Simulation summary

A Zn atom (bonded to 4 O; to 5 O without the defect; 2.68 Å from the defect) at an O vacancy holding one H (charge +1; as H on metal; the missing O was bonded to 3 In and 1 Zn; nearest metals In at 1.9 Å, In at 2.3 Å, In at 2.3 Å, Zn at 2.7 Å and In at 3.3 Å) in amorphous In-Zn mixed oxide with a molar In-to-Zn ratio of 2:1 was studied in LAK on r²SCAN geometries (remark: such values missed their lab check; a learned potential made the glass), where its quadrupole coupling C_Q of ⁶⁷Zn equals 30.5 MHz.

A Zn atom (bonded to 4 O; 4.00 Å from the defect) at an O vacancy holding one H (charge +1; as H on metal; the missing O was bonded to 4 Zn; nearest metals Zn at 1.9 Å, Zn at 2.0 Å, Zn at 2.1 Å, Zn at 3.1 Å and Zn at 3.1 Å) in amorphous In-Zn mixed oxide with a molar In-to-Zn ratio of 1:5 was studied in HSE06 on r²SCAN geometries (remark: such values missed their lab check; a learned potential made the glass), where its quadrupole coupling C_Q of ⁶⁷Zn equals 22.9 MHz.

Within LAK on r²SCAN geometries, a Zn atom (bonded to 4 O; to 3 O without the defect; 2.53 Å from the defect) at interstitial H (charge -1; as a hydroxyl; nearest metals Zn at 2.4 Å, Zn at 2.5 Å, Zn at 2.5 Å, Zn at 2.6 Å and Ga at 2.8 Å) in amorphous Ga-Zn oxide (Ga:Zn = 1:5) (remark: such values missed their lab check; a learned potential made the glass; metals trap two of the electrons, and in HSE06 such forms are almost never as stable as charge +1; includes a lasting rearrangement of the glass) is found to have a quadrupole coupling C_Q of ⁶⁷Zn of 25.2 MHz.

Within LAK on r²SCAN geometries, a Zn atom (bonded to 5 O; 3.83 Å from the defect) at an O vacancy with one H 3.6 Å away (charge -1; as H on metal; the missing O was bonded to 4 Zn; the metals nearest to the vacant site are Zn at 1.6 Å, In at 1.6 Å, Zn at 1.9 Å, Zn at 3.3 Å and Zn at 3.5 Å) in amorphous indium gallium zinc oxide with an atomic ratio of In:Ga:Zn = 1:3:6 (remark: such values missed their lab check; a learned potential made the glass; metals trap two of the electrons, and in HSE06 such forms are almost never as stable as charge +1) is found to have a quadrupole coupling C_Q of ⁶⁷Zn of 17.6 MHz.

Within HSE06 on r²SCAN geometries, a Zn atom (bonded to 4 O; 3.50 Å from the defect) at an O vacancy (charge +2; the missing O was bonded to 1 Ga and 2 Zn; nearest metals Zn at 2.4 Å, Ga at 2.4 Å, Zn at 3.0 Å, Zn at 3.2 Å and Zn at 3.5 Å) in amorphous Ga-Zn mixed oxide with a molar Ga-to-Zn ratio of 1:2 (remark: such values missed their lab check; a learned potential made the glass; the sign means little, as η is near 1) is found to have a quadrupole coupling C_Q of ⁶⁷Zn of 32.1 MHz.

A Zn atom (bonded to 4 O; 3.52 Å from the defect) at interstitial H (charge +1; as a hydroxyl; nearest metals Zn at 2.5 Å, Ga at 2.5 Å, Ga at 2.5 Å, Ga at 2.6 Å and Zn at 2.8 Å) in amorphous Ga-Zn mixed oxide with a molar Ga-to-Zn ratio of 1:1 was studied in LAK on r²SCAN geometries (remark: such values missed their lab check; a learned potential made the glass; includes a lasting rearrangement of the glass), where its quadrupole coupling C_Q of ⁶⁷Zn equals 19.2 MHz.

A Zn atom (bonded to 4 O at 1.96 to 2.01 Å) (the lower in coupling of 2 such) in amorphous In-Zn oxide (In:Zn = 1:2) (defect-free, quenched sample 6) was studied in HSE06 on r²SCAN geometries (remark: such values missed their lab check; a learned potential made the glass), where its quadrupole coupling C_Q of ⁶⁷Zn equals -10.8 MHz.

Within LAK on r²SCAN geometries, a Zn atom (bonded to 4 O; 3.45 Å from the defect) at an O vacancy holding one H (charge -1; as H on metal; the missing O was bonded to 3 In; nearest metals In at 2.1 Å, In at 2.6 Å, In at 2.6 Å, Ga at 2.6 Å and Ga at 3.1 Å) in amorphous In-Ga-Zn oxide (In:Ga:Zn = 2:1:3) (remark: such values missed their lab check; a learned potential made the glass; the structure isn't a minimum in HSE06; it may ionize in a larger cell; metals trap two of the electrons, and in HSE06 such forms are almost never as stable as charge +1) is found to have a quadrupole coupling C_Q of ⁶⁷Zn of 25.4 MHz.

A Zn atom (bonded to 4 O; 3.85 Å from the defect) at an O vacancy with one H 2.3 Å away (charge -1; as H on metal; the missing O was bonded to 1 In and 3 Zn; the metals nearest to the vacant site are In at 1.5 Å, Zn at 1.7 Å, Zn at 1.9 Å, Zn at 2.4 Å and Zn at 3.4 Å) in amorphous In-Zn mixed oxide with a molar In-to-Zn ratio of 1:1 was studied in r²SCAN (remark: such values missed their lab check; a learned potential made the glass; it may ionize in a larger cell; metals trap two of the electrons, and in HSE06 such forms are almost never as stable as charge +1), where its quadrupole coupling C_Q of ⁶⁷Zn equals -19.2 MHz and its field-gradient asymmetry η equals 0.58.

Within r²SCAN, a Zn atom (bonded to 5 O; to 4 O without the defect; 3.92 Å from the defect) at an O vacancy with one H 2.4 Å away (charge -1; as H on metal; the missing O was bonded to 1 In and 3 Zn; the metals nearest to the vacant site are In at 1.7 Å, Zn at 1.8 Å, Zn at 2.0 Å, Zn at 2.3 Å and In at 3.3 Å) in amorphous In-Zn mixed oxide with a molar In-to-Zn ratio of 1:3 (remark: such values missed their lab check; a learned potential made the glass; it may ionize in a larger cell; metals trap two of the electrons, and in HSE06 such forms are almost never as stable as charge +1) is found to have a quadrupole coupling C_Q of ⁶⁷Zn of -21.1 MHz and a field-gradient asymmetry η of 0.69.

Within r²SCAN, a Zn atom (bonded to 4 O; to 5 O without the defect; 2.37 Å from the defect) at an O vacancy holding one H (charge -1; as H on metal; the missing O was bonded to 2 In and 2 Zn; nearest metals In at 1.7 Å, Zn at 1.9 Å, In at 2.1 Å, Zn at 2.4 Å and Ga at 3.4 Å) in a-InGaZnO₄ cooled at a rate of 3 × 10¹² K/s (remark: such values missed their lab check; a learned potential made the glass; it may ionize in a larger cell; metals trap two of the electrons, and in HSE06 such forms are almost never as stable as charge +1) is found to have a quadrupole coupling C_Q of ⁶⁷Zn of 24.2 MHz and a field-gradient asymmetry η of 0.61.